Calculated properties

Within DD-r2SCAN, Ti on Hf's site next to a vacancy of O in monoclinic HfO2 (P21/c) (on the O site with 3 Hf neighbours at a mean 2.08 Å, net spin 1 μB at charge +1 and 2 μB at charge 0) (remark: such values missed their lab check) is found to have an emission width at 0 K (electron capture at charge +1) of 0.50 eV.

The reaction O-H* + O-Al(acac)2* → (O)2Al(acac)* + Hacac (later ligand exchange; following O-H* + Al(acac)3 → O-Al(acac)2* + Hacac; the grafted Al is bonded to one O of the surface) on amorphous SiO₂ with a surface OH density of 4.1 nm⁻² (computational cell spanning 1.45 nm^2) was studied in r2SCAN+rVV10 (remark: one patch of a glass that a learned potential made), where its highest occupied level of the slab (before the step, relative to vacuum) equals -6.10 eV, its lowest unoccupied level of the slab (before the step, relative to vacuum) equals -2.33 eV, its change in the cell's outward dipole (at the transition state, from the surface before the step) equals -0.04 e Å and its Hirshfeld charge of the reacting H atom (at the transition state) equals 0.11 e.